Simulation summary

| Formula | Symmetry | System | Method | Remark | Result | experiment |
|---|---|---|---|---|---|---|
| tetragonal Rh2CuAl | P4/mmm, no. 123 | neutral Cu_{Al}, 32-atom simulation cell, with respect to the elemental phases | PET-OMAD-S (machine-learned potential) | - | E_form 2.74 eV | - |
| rhombohedral ZrHgS2(11-20) slab | R-3m, no. 166 | t_film = 3.6 Å | SG4 | doubtful: it includes the strain energy of another functional's geometry | surface formation energy 0.41 J/m^2 | - |
| hexagonal V4AuSiC2(11-20) slab | P-6m2, no. 187 | t_film = 4.4 Å | DFT-HSE06 | doubtful: it includes the strain energy of another functional's geometry | surface formation energy 2.46 J/m^2 | - |
| rhombohedral Mg2Au4CuSn | R-3m, no. 166 | neutral V_{Au} (14-fold site), 32 atoms per supercell | HSE12s | - | near-Fermi-level density of states (DOS, window half-width ≈ 0.4 eV) 0.244 states/eV per atom | - |
| beta-strontium cyanamide(10-10) slab | - | t_film = 6.8 Å | DFT (LDA) | - | valence band maximum below the vacuum level 5.29 eV | - |
| orthorhombic CaScNi2Al4 | Amm2, no. 38 | - | PBEsol+DMFT | - | largest long-lived d-shell local moment in the paramagnetic state 0.032 Bohr magnetons; highest instantaneous on-site magnetic moment of the d electrons 0.967 Bohr magnetons; m*/m_band 1.039 | - |
| TlSe-type InGaSe2 | I4/mcm | Cd substituting for Ga, 1 in 8 | DFT-r2SCAN | - | substitutional energy 0.80 eV | - |
| cubic ytterbium hexaboride(110) slab | Pm-3m, no. 221 | t_film = 8.7 Å | N12-SX | 4f levels left out | calculated bandgap energy 0.00 eV | bulk YbB6 (Pm-3m): band gap 0.3 eV (approximate, B 2p to Yb 5d) |